{"compound": "Ru3Al2Si", "space_group": "P-3m1", "method": "LAK", "remark": "doubtful: it includes the strain energy of another functional's geometry", "energy of mixing from RuAl and RuSi in the Pm-3m structure [meV/atom]": -67.43}